First-principles data

Crystal  Symmetry  Functional  Result
C₃H₁₀BF₄N  #11  r2SCAN+rVV10  Bader partial charge averaged over C sites 0.25 e; Bader partial charge averaged over H sites 0.13 e; Bader partial charge averaged over B sites 2.52 e; Bader partial charge averaged over N sites -1.09 e; Bader partial charge averaged over F sites -0.86 e
Sc4CSb2  I4/mmm  r²SCAN  Bader partial charge averaged over Sc sites 1.53 e; Bader partial charge averaged over C sites -2.29 e; Bader partial charge averaged over Sb sites -1.91 e